First-principles data

Compound	Space group	Case	Method	Remark	Highest zone-center phonon frequency [cm⁻¹]
C10H20MgO12	P-1	at 1.5 GPa	PET-OMat-S+D3(BJ) (machine-learned potential)	without LO-TO splitting	3515